First-principles data

rev-vdW-DF2//r²SCAN+rVV10 gives the etch step (*Si)2(*SiH)SiH + Br2(g) → (*Si)2SiHBr + *SiHBr (Br2 breaking the Si-Si dimer bond) on Si(100)-(2×1) passivated with one H per dimer atom (two per dimer) (cell area 1.18 nm²) (remark: not checked against measurements) an adsorption energy before reaction (negative if bound) of -0.39 eV and a reaction energy (from the separated reactants to the product) of -2.44 eV.
HSE06-D3(BJ)//r²SCAN+rVV10 with a ωB97M-V cluster correction predicts that the reaction O-SiH2(NEt2)* + H → O-SiH2(NEtCHMe)* + H2 (hydrogen abstraction by a radical; following O-H* + SiH2(NEt2)2 → O-SiH2(NEt2)* + HNEt2; the grafted Si is bonded to one O of the surface) on α-cristobalite SiO2(101) surface with 4.9 single silanol groups/nm² (simulation cell of area 1.63 nm²) (remark: not checked against measurements; no other adsorption site was searched) has an adsorption energy before reaction (negative if bound) of 0.15 eV.
r²SCAN+rVV10 predicts that the etch step (*N)2(*NH)SiF + COF2(g) → (*N)2SiF2 + *NH(COF) (COF2 breaking the Si-N back bond (to *NH)) on β-Si3N4(0001) with 6.0 × 10^14 cm⁻² NH2 and 6.0 × 10^14 cm⁻² NH (cell area 1.50 nm²) (remark: not checked against measurements) has an adsorption energy before reaction (negative if bound) of -0.37 eV and a reaction energy (from the separated reactants to the product) of 1.54 eV.
rev-vdW-DF2//r²SCAN+rVV10 predicts that the etch step (*Ge)SiF3 + HF(g) → *GeH + SiF4(g) (HF breaking the last Si-Ge back bond; once the site has reacted with 2 F2) on Si0.5Ge0.5(100)(2×1) with one F per dimer atom (initial bond lengths at one Si site: Si–F 1.56, 1.59, 1.59 Å, Si–Ge 2.36 Å, cell area 1.22 nm²) (remark: not checked against measurements; one random arrangement of the alloy) has an adsorption energy before reaction (negative if bound) of -0.40 eV.
RPBE//r²SCAN+rVV10 predicts that the etch step NF3(g) → F (on 3 Pd) + NF2 (on 1 Pd) (NF3 breaking its N-F bond) on bare Pd(111) (1.05 nm² cell) (remark: not checked against measurements; its electronic state is in doubt) has an adsorption energy before reaction (negative if bound) of 0.36 eV and a reaction energy (from the separated reactants to the product) of -0.64 eV.
ωB97M-V//r²SCAN+rVV10 predicts that the reaction SiMe3(NMe2) → SiMe3* + NMe2* (dissociative adsorption) on bare hexagonal La2O3(0001) (surface supercell of 1.20 nm²) (remark: not checked against measurements) has an adsorption energy before reaction (negative if bound) of -1.00 eV, a reaction energy (from the separated reactants to the product) of -1.14 eV and a reaction energy (from the separated reactants to the product, at the best site found) of -1.19 eV.
rev-vdW-DF2//r²SCAN+rVV10 gives the reaction AsH3(g) → AsH2* + H* (dissociative adsorption) at the two atoms of one dimer (bare Ge and bare Ge) on clean Ge(001) 2×1 (surface supercell of 2.56 nm²) (remark: not checked against measurements) an adsorption energy before reaction (negative if bound) of -0.62 eV and a reaction energy (from the separated reactants to the product) of -1.39 eV.
ωB97M-V//r²SCAN+rVV10 predicts that the etch step HF(g) → F (on 1 Ti) + H (on 1 O) (HF splitting its H-F bond, starting over Ti and O) on bare anatase TiO2(101) surface (cell area 1.16 nm²) (remark: not checked against measurements) has an adsorption energy before reaction (negative if bound) of -0.63 eV and a reaction energy (from the separated reactants to the product) of -1.18 eV.
HSE06-D3(BJ)//r²SCAN+rVV10 gives the reaction O-H* + Si2Cl6 → O-Si(SiCl3)Cl2* + HCl (first ligand exchange; SiCl3 = trichlorosilyl) on amorphous InGaZnO4 with 6.9 OH per nm² (1.16 nm² cell) (remark: not checked against measurements; a more strongly bound state lies off this path; one patch of a glass that a learned potential made) an adsorption energy before reaction (negative if bound) of -1.48 eV.
RPBE//r²SCAN+rVV10 gives the etch step *NH + HBr(g) → Br (on 1 Al) + *NH-H (HBr splitting its H-Br bond) on AlN(10-10) with each surface Al terminated by one F and each surface N by one H (in-plane cell area of 0.93 nm²) (remark: not checked against measurements) an adsorption energy before reaction (negative if bound) of 0.03 eV and a reaction energy (from the separated reactants to the product) of 2.40 eV.